When the loss of H⁺ from [MnCl(H2O)5]²⁺ to form [MnCl(OH)(H2O)4]⁺ in aqueous solution is calculated with PBE0-D3(BJ)/SMD//B3LYP-D4 with 12 explicit outer waters (remark: the same calculation in ωB97M-V/SMD missed its lab check; the method's mean absolute error on like measurements is 2.2 log units), the pKa at 25 °C is -0.4.